HSE06 run on Sc₃EuS₆ [P2₁/m] finished: calculated band gap = 0.06 eV
HSE06 run on ZnSr₂H₆ [P3̄m1] finished: calculated band gap = 2.05 eV
HSE06 run on Ru₂Li₃NaO₆ [C2/m] finished: calculated band gap = 0.94 eV
GW (G0W0 from r2SCAN) run on La2Bi4O9 [C2] finished: calculated band gap = 2.76 eV